InGaZnO4 in the amorphous phase, Ga atom (with a share of the trapped electrons; neighbours O at 1.92, 1.96 and 1.97 Å; nearest metal Zn at 2.46 Å; 2.87 Å from the defect) at an O vacancy holding one H (charge -1; as H on metal; the missing O was bonded to 1 In, 2 Ga and 1 Zn; nearest metals Zn at 1.8 Å, Ga at 2.2 Å, Ga at 2.4 Å, In at 2.5 Å and Ga at 2.9 Å); HSE06 on r2SCAN geometries (remark: such values missed their lab check; a learned potential made the glass; it may ionize in a larger cell; metals trap two of the electrons, and in HSE06 such forms are almost never as stable as charge +1; includes a lasting rearrangement of the glass); C_Q(⁷¹Ga): -26.2 MHz; quadrupole asymmetry parameter η: 0.72
a-InGaZnO (In:Ga:Zn = 1:1:2), Ga atom (bonded to 4 O; 3.16 Å from the defect) at an O vacancy (charge +2; the missing O was bonded to 2 Ga and 1 Zn; nearest metals Ga at 2.1 Å, Zn at 2.4 Å, Zn at 3.1 Å, Ga at 3.2 Å and Zn at 3.5 Å); r2SCAN (remark: such values missed their lab check; a learned potential made the glass; the sign means little, as η is near 1); C_Q(⁷¹Ga): 19.6 MHz; quadrupole asymmetry parameter η: 0.91
Ga2O3 in the amorphous phase, Ga atom (bonded to 4 O; 3.24 Å from the defect) at interstitial H (charge -1; as H on metal; nearest metals Ga at 1.5 Å, Ga at 2.9 Å, Ga at 2.9 Å, Ga at 3.0 Å and Ga at 3.0 Å); r2SCAN (remark: such values missed their lab check; a learned potential made the glass; usually not the lowest form at this charge; includes a lasting rearrangement of the glass); C_Q(⁷¹Ga): 25.7 MHz; quadrupole asymmetry parameter η: 0.35
a-InGaZnO (In:Ga:Zn = 1:2:1), Ga atom (bonded to 5 O at 1.82 to 2.14 Å), defect-free, quenched sample 3; LAK on r2SCAN geometries (remark: such values missed their lab check; a learned potential made the glass); C_Q(⁷¹Ga): -25.8 MHz
amorphous In-Ga-Zn oxide (In:Ga:Zn = 1:4:1), Ga atom (neighbours O at 1.82, 1.86, 1.86 and 1.92 Å; nearest metal Ga at 3.06 Å; 2.2 Å from the defect) at an O vacancy (charge +2; the missing O was bonded to 3 Ga; nearest metals Ga at 2.0 Å, Ga at 2.1 Å, Ga at 2.2 Å, Ga at 2.9 Å and Ga at 3.5 Å); LAK on r2SCAN geometries (remark: such values missed their lab check; a learned potential made the glass; includes a lasting rearrangement of the glass); C_Q(⁷¹Ga): 28.7 MHz; quadrupole asymmetry parameter η: 0.23
amorphous In-Ga-Zn oxide (In:Ga:Zn = 2:1:1), Ga atom (bonded to 4 O at 1.81 to 1.89 Å), defect-free, quenched sample 4; r2SCAN (remark: such values missed their lab check; a learned potential made the glass); C_Q(⁷¹Ga): 13.4 MHz; quadrupole asymmetry parameter η: 0.41
amorphous In-Ga mixed oxide with a molar In-to-Ga ratio of 1:2, Ga atom (bonded to 5 O; to 6 O without the defect; 2.42 Å from the defect) at an O vacancy holding one H (charge +1; as H on metal; the missing O was bonded to 1 In and 3 Ga; nearest metals Ga at 2.1 Å, Ga at 2.1 Å, In at 2.2 Å, Ga at 2.4 Å and Ga at 3.2 Å); LAK on r2SCAN geometries (remark: such values missed their lab check; a learned potential made the glass); C_Q(⁷¹Ga): -19.7 MHz
amorphous In-Ga mixed oxide with a molar In-to-Ga ratio of 3:1, Ga atom (bonded to 5 O at 1.84 to 2.07 Å), defect-free, quenched sample 2; r2SCAN (remark: such values missed their lab check; a learned potential made the glass); C_Q(⁷¹Ga): -15.4 MHz; quadrupole asymmetry parameter η: 0.63
a-InGaZnO (In:Ga:Zn = 2:1:2), Ga atom (bonded to 4 O at 1.79 to 1.89 Å), defect-free, quenched sample 4; r2SCAN (remark: such values missed their lab check; a learned potential made the glass); C_Q(⁷¹Ga): 14.0 MHz; quadrupole asymmetry parameter η: 0.78
amorphous In-Ga mixed oxide with a molar In-to-Ga ratio of 1:1, Ga atom (bonded to 4 O; 3.77 Å from the defect) at an O vacancy (charge +2; the missing O was bonded to 3 In; nearest metals In at 1.9 Å, In at 2.3 Å, In at 2.4 Å, In at 3.1 Å and Ga at 3.2 Å); LAK on r2SCAN geometries (remark: such values missed their lab check; a learned potential made the glass; the sign means little, as η is near 1); C_Q(⁷¹Ga): 8.8 MHz
amorphous Ga-Zn oxide (Ga:Zn = 5:1), Ga atom (bonded to 4 O; 3.33 Å from the defect) at an O vacancy (charge +2; the missing O was bonded to 3 Ga and 1 Zn; nearest metals Ga at 2.1 Å, Ga at 2.3 Å, Ga at 2.8 Å, Zn at 2.9 Å and Ga at 3.1 Å); r2SCAN (remark: such values missed their lab check; a learned potential made the glass; includes a lasting rearrangement of the glass); C_Q(⁷¹Ga): -13.0 MHz; quadrupole asymmetry parameter η: 0.75
a-InGaZnO (In:Ga:Zn = 5:1:3), Ga atom (bonded to 4 O; 3.19 Å from the defect) at an O vacancy (charge +2; the missing O was bonded to 1 In, 1 Ga and 2 Zn; nearest metals Zn at 2.0 Å, Zn at 2.3 Å, In at 2.6 Å, Ga at 2.9 Å and Ga at 3.2 Å); r2SCAN (remark: such values missed their lab check; a learned potential made the glass; includes a lasting rearrangement of the glass); C_Q(⁷¹Ga): 10.0 MHz; quadrupole asymmetry parameter η: 0.34
amorphous In-Ga oxide (In:Ga = 1:5), Ga atom (bonded to 5 O; 3.46 Å from the defect) at interstitial H (charge +1; as a hydroxyl; nearest metals Ga at 2.3 Å, Ga at 2.6 Å, Ga at 2.6 Å, Ga at 2.7 Å and Ga at 2.9 Å); LAK on r2SCAN geometries (remark: such values missed their lab check; a learned potential made the glass); C_Q(⁷¹Ga): 22.0 MHz
amorphous Ga-Zn oxide (Ga:Zn = 1:2), Ga atom (bonded to 4 O at 1.82 to 1.88 Å) (the lower in coupling of 2 such), defect-free, quenched sample 2; r2SCAN (remark: such values missed their lab check; a learned potential made the glass); C_Q(⁷¹Ga): 7.6 MHz; quadrupole asymmetry parameter η: 0.62
a-InGaZnO (In:Ga:Zn = 3:2:1), Ga atom (bonded to 4 O; 2.64 Å from the defect) at interstitial H (charge -1; as a hydroxyl; nearest metals Zn at 2.3 Å, In at 2.5 Å, Ga at 2.6 Å, In at 2.8 Å and In at 3.4 Å); LAK on r2SCAN geometries (remark: such values missed their lab check; a learned potential made the glass; it may ionize in a larger cell; metals trap two of the electrons, and in HSE06 such forms are almost never as stable as charge +1); C_Q(⁷¹Ga): 8.2 MHz
a-InGaZnO (In:Ga:Zn = 3:1:1), Ga atom (bonded to 4 O; 3.25 Å from the defect) at interstitial H (charge -1; as a hydroxyl; nearest metals Zn at 2.3 Å, Zn at 2.5 Å, In at 2.5 Å, In at 2.8 Å and Ga at 3.0 Å); LAK on r2SCAN geometries (remark: such values missed their lab check; a learned potential made the glass; metals trap two of the electrons, and in HSE06 such forms are almost never as stable as charge +1; includes a lasting rearrangement of the glass); C_Q(⁷¹Ga): 17.6 MHz